First-principles data

Calculations on Ag<sub>2</sub>BiSbF<sub>8</sub> (space group I4/mmm) with DFT (r2SCAN) yield a mean electron effective mass of 0.50 m_e. With DFT (r2SCAN), we obtain for Be<sub>2</sub>SnGeP<sub>4</sub> (space group I-4) a mean electron effective mass of 0.36 m_e. Calculations on a two-dimensional (2D) nanosheet of MgPbBr<sub>4</sub> (space group P2/m) (1-layer) with r²SCAN+D3(BJ) yield a mean electron effective mass of 0.39 m_e. With hybrid DFT (HSE06), we obtain for NaPbIrH<sub>6</sub> (space group F-43m) a mean electron effective mass of 0.49 m_e. With HSE12s, we obtain for Cu<sub>2</sub>GeSeS<sub>2</sub> (space group Cc) a mean electron effective mass of 0.18 m_e. Calculations on Al5NP3As (space group Imm2) with hybrid DFT (HSE06) yield a mean electron effective mass of 0.33 m_e. Calculations on CsK<sub>2</sub>Br<sub>3</sub> (space group Immm) with r²SCAN+D4 yield a mean electron effective mass of 0.39 m_e. With r²SCAN+rVV10, we obtain for a sheet of WMoSeTe3 (space group Pmn21) (2 layers) a mean electron effective mass of 0.49 m_e.